Simulation summary

Within B3LYP-D4/C-PCM, the first transition state in the aqueous oxidation of the Si-H bond of Si(OH)3-H by ClO⁻ (3 further explicit waters, etchant at 1 mol/L, multistep oxidation; at this point: Si-O forms) is found to have a d(Si–H) for the bond to the leaving group of 1.471 Å, an imaginary frequency magnitude of 68 1/cm, a bond-forming Si–O distance of 2.239 Å and a ∠(forming bond, bond to LG) of 79 °.

Within ωB97X-D3(BJ), the transition structure for formation of GeH3I and SiH3I via gas-phase ligand exchange of GeH4 with SiH2I2 (singlet path) is found to have a r(Si–H) for the bond being formed of 1.56 Å and a Si–H Mayer bond order (forming bond) of 0.56.

the second transition state in the aqueous oxidation of the Si-H bond of Si(OH)3-H by H2O2 with F⁻ (3 further explicit waters, etchant at 1 mol/L, its parts already together, multistep oxidation; at this point: H-O forms, Si-H breaks, O-O breaks and H transfer) was studied in B3LYP-D4/C-PCM, where its d(Si–H) for the bond to the leaving group equals 1.606 Å and its imaginary frequency magnitude equals 685 1/cm.

Within B3LYP-D4/C-PCM, the transition state in the aqueous oxidation of the Si-H bond of SiH(GeH3)2-H (a cluster model of SiGe) by peracetic acid with HF (3 further explicit waters, etchant at 1 mol/L, its parts already together, one-step oxidation; at this point: Si-O forms, H-O forms, Si-H breaks, O-O breaks and 4 H transfers) is found to have a d(Si–H) for the bond to the leaving group of 1.558 Å, an imaginary frequency magnitude of 596 1/cm, a bond-forming Si–O distance of 1.811 Å and a ∠(forming bond, bond to LG) of 62 °.

Within ωB97X-D3(BJ), the reactant-side complex (gas-phase ligand exchange, SiH2I2 + Al(CH3)2Cl → SiHClI2 + AlH(CH3)2) (singlet) is found to have an interatomic distance R(Si-H) for the bond cleaved during the reaction of 1.47 Å, a Si-H Mayer bond order (bond broken by the reaction) of 0.94, an interatomic distance R(Al-Cl) for the bond cleaved during the reaction of 2.15 Å, an Al-Cl Mayer bond order (bond broken by the reaction) of 1.00, a Si–Cl separation for the bond created by the reaction of 3.29 Å and a Mayer bond order for the silicon–chlorine bond established in the course of the reaction of 0.08.

the intermediate in the aqueous oxidation of the Si-H bond of Si(SiH3)F2-H (a cluster model of silicon) by H2O2 with HCl (3 further explicit waters, etchant at 1 mol/L, its parts already together, multistep oxidation; at this point: adduct) was studied in B3LYP-D4/C-PCM, where its d(Si–H) for the bond to the leaving group equals 1.485 Å, its d(Si–O) of the new bond equals 1.881 Å and its angle of the new bond relative to the bond to the leaving group equals 81 °.

Within B3LYP-D4/C-PCM, the second transition state in the aqueous oxidation of the Si-H bond of SiH(SiH3)2-H (a cluster model of silicon) by H2O2 (2 further explicit waters, etchant at 1 mol/L, multistep oxidation; at this point: H-O forms, Si-H breaks and O-O breaks) is found to have a d(Si–H) for the bond to the leaving group of 1.558 Å and an imaginary frequency magnitude of 656 1/cm.

Within B3LYP-D4/C-PCM, the first intermediate in the aqueous oxidation of the Si-H bond of SiH(OH)2-H by peracetic acid (3 further explicit waters, etchant at 1 mol/L, multistep oxidation; at this point: adduct) is found to have a d(Si–H) for the bond to the leaving group of 1.480 Å.